Computed values

In2SbAs in P-4m2
functional: PBE
remark: doubtful: it includes the strain energy of another functional's geometry
enthalpy of mixing ΔH_mix from the F-43m end members InSb and InAs: 21.35 meV atom⁻¹